compound, symmetry, method, Au–Al nearest-neighbor distance [Å], Au–Sn nearest-neighbor distance [Å]
Au5AlSn, C2/c, r2SCAN, 2.58, 2.72